crystal	case	functional	remark	result
As vacancy with added S near the interface of Al$_{2}$O$_{3}$ on In$_{0.5}$Ga$_{0.5}$As(001) terminated by arsenic	1.1 Å deep in In$_{0.5}$Ga$_{0.5}$As, interface 1, top As-terminated In$_{0.5}$Ga$_{0.5}$As(001)/Al$_{2}$O$_{3}$ interface	HSE	one site in one model; its depth differs with its charge	net spin moment (charge state -1) 0.00 μB; length of the S atom's shortest bond, to Al (charge state -1) 2.327 Å; intrinsic atomic orbital (IAO) charge of the S atom (charge state -1) -0.40 e
an O vacancy near the interface of HfO2/SiO2 on Si(001) (model 2)	2.0 Å into the amorphous HfO2 from interface 3, the second interface of SiO2 with HfO2, at a site bonded to 3 Hf	HSE	one site in one model	net spin moment (charge state +1) 1 μB; shortest distance across the vacancy, Hf-Hf (charge state +1) 3.54 Å; largest Hirshfeld spin of one atom, on Hf (charge state +1) 0.38 μB